LDA+U run on gadolinium indate in R-3c, #167 finished: net magnetic moment = 1.4 μB per atom
PET-MAD-S 1.6 (machine-learned potential) run on CsClF2 in Pnnm, #58 finished: volume = 26 Å³ per atom
optPBE-vdW run on Pd3Nb3Ti3ZrHf2 in Cmm2, #35 finished: volume = 18 Å³ per atom
SevenNet-l3i5 (machine-learned potential) run on In2Ni in Fm-3m, #225, biaxial ε_∥ = -1%, (001) plane finished: lowest optical phonon at the zone centre (negative if imaginary) = 111.1 cm⁻¹
HSE run on CdCu2SiSe4 in Pmn2_1, #31 finished: calculated smallest direct gap = 1.590 eV
HSE run on CuNi3Si2 in P6/mmm, #191 finished: density of states within about 0.2 eV of the Fermi level = 0.396 states/eV per atom
PET-OMAD-S (machine-learned potential) run on WVNbTi in F-43m, #216 finished: lowest optical phonon at the zone centre (negative if imaginary) = 149.5 cm⁻¹
optB88-vdW run on HgLiBr3 in C2/m, #12 finished: mean electron effective mass = 0.36 electron masses
r2SCAN+D3(BJ) run on InCu2SiS4 in I-42m finished: volume = 19 Å³ per atom
r²SCAN run on Li2KSbS4 in I-42m, #121 (remark: without LO-TO splitting) finished: highest zone-center phonon frequency = 383 cm⁻¹
HSE run on Sn4Ni in I4/mmm, #139, +2.4% equibiaxial strain in (001), other strain components zero finished: lowest optical phonon at the zone centre (negative if imaginary) = 11.01 cm⁻¹
r²SCAN run on δ-Ni2Al3 in P-3m1 finished: lowest optical phonon at the zone centre (negative if imaginary) = 208.3 cm⁻¹